Calculated properties

1. PdAuSnBi (P3m1), neutral Au-on-Pd antisite, 36-atom cell: HISS mean density of states in a window of roughly ±0.4 eV centred on E_F 0.350 states/eV per atom
2. Ti2ZnN MAX phase, Mg_Ti, substituted fraction x = 1/16: DFT-r2SCAN mean density of states in a window of roughly ±0.4 eV centred on E_F 0.491 states/eV per atom